Within rev-vdW-DF2, Pd_Te in free-standing monolayer 2H-MoTe₂ (remark: such values missed their lab check) is found to have an acceptor ionization energy (−/0) of 1.15 eV, an E_c − ε(−/0) of -0.04 eV, a vacuum-referenced (0/-1) charge transition level of -3.93 eV, an ε(2−/−) − E_v of 1.77 eV, an E_c − ε(2−/−) of -0.66 eV and a vacuum-referenced (-1/-2) charge transition level of -3.31 eV. A substitutional Br impurity at the N site in α-Si₃N₄ (Wyckoff position 6c, coordinated by 3 Si at an average distance of 1.73 Å) was studied in DD-RSH-CAM, where its ε(0/2+) − E_v equals 3.78 eV and its E_c − ε(0/2+) equals 3.47 eV. A substitutional F impurity at the O site next to an O monovacancy in rutile SnO₂ (space group P4₂/mnm, No. 136) (most stable geometry for each charge state) was studied in DD-r2SCAN (remark: the pair may not be bound; its two charges lie on unlike sites or axes; not checked against measurements), where its ε(+/3+) − E_v equals 2.56 eV, its d(E_T − E_V)/dp, +3/+1 level equals 0 meV/GPa and its d[E_C − ε(+3/+1)]/dP equals 53 meV/GPa. As on O's site in HfO2 (space group Pca21) (on the 4a site with 3 Hf + 1 O neighbours at a mean 2.21 Å) was studied in DFT-HSE06 (remark: the host's gap may be too narrow; not checked against measurements), where its ε(+/3+) − E_v equals 2.56 eV and its E_c − ε(+/3+) equals 3.51 eV.